Computed values

crystal, space group, system, theory, remark, transverse strain ε_[100] under an applied tensile strain of 17.5% [%], transverse strain ε_[100] under an applied tensile strain of 20% [%], transverse strain ε_[100] under an applied tensile strain of 22.5% [%], transverse strain ε_[100] under an applied tensile strain of 25% [%], transverse strain ε_[100] under an applied tensile strain of 27.5% [%], transverse strain ε_[100] under an applied tensile strain of 30% [%]
NbAl3, I4/mmm, "D022 structure, [001] tensile loading, all other stress components relaxed to zero", r²SCAN, past the first instability in r2SCAN, -1.2, -1.3, -1.5, -1.6, -1.7, -1.8